Calculated properties

gaseous Mo(SiH3)F5, name: pentafluoro(silyl)molybdenum / ωB97X-D3(BJ) / max. bond angle F-Mo-Si: 126 degrees